At the r²SCAN level, AgInGeSe$_{4}$ [#82] shows a lowest optical phonon at the zone centre (negative if imaginary) of 45.80 cm⁻¹, a mean electronic relative permittivity of 7.648, a mean lattice thermal conductivity at 300 K of 2.236 W/(m K), a lattice thermal conductivity across the c axis at 300 K of 2.245 W/(m K), a lattice thermal conductivity along the c axis at 300 K of 2.219 W/(m K) and a mean lattice thermal conductivity at 300 K with a single isotope of each element of 2.251 W/(m K).
At the GGA-PBEsol level, BaSrZn [P4/mmm] shows a lowest optical phonon at the zone centre (negative if imaginary) of 30.21 cm⁻¹, a resistivity from phonons at 300 K (in the basal plane) of 35.03 μΩ cm, a resistivity from phonons at 300 K (along c) of 57.86 μΩ cm, an electron-phonon coupling constant λ of 0.392 and an electrons' mean free path at 300 K of 4.961 nm.